At the r²SCAN level, tetragonal YCuOSe [P4/nmm] shows a computed max. energy gap near EF of 1.768 eV and a computed occupied-unoccupied gap of 1.768 eV. Experimentally, it has an optical gap of 2.58 eV (tetragonal, powder, direct, diffuse reflection).